{"formula": "amorphous Al3O3N", "case": "reaction Al-O + HBr → Al-Br + H-O of one molecule with one Al-O bond, at one 1.93 Å bond picked for a low product, with the attacked Al bonded to 5 O, and the leaving O to 3 Al at angles of 113° and 124° to the bond, before the molecule comes", "xc": "r²SCAN+rVV10", "remark": "a learned potential made the glass", "Bader charge of the attacked Al [e]": 2.50, "Bader charge of the leaving O [e]": -1.66}